methylated amorphous SiO2 (a model of SiOCH), with 2.8 Si-CH3 and 1.4 OH per nm², reaction O-H* + Ru(tmm)(CO)3 → O-Ru(CO)3(tmm·H)* (Ru(tmm)(CO)3 = tricarbonyl(trimethylenemethane)ruthenium) at a full inhibitor layer of acetic acid (bound by AcOH + OH* → C2H3O2* + H2O; 0.7 per nm²), 1.45 nm² cell by r²SCAN+rVV10 (remark: one patch of a glass that a learned potential made; the slab may have a lower form) -> H–C distance of the forming or breaking bond in the activated complex 1.53 Å, Ru–O distance of the forming or breaking bond in the activated complex 2.37 Å, O–H distance of the forming or breaking bond in the activated complex 1.15 Å, Ru–C distance of the forming or breaking bond in the activated complex 3.25 Å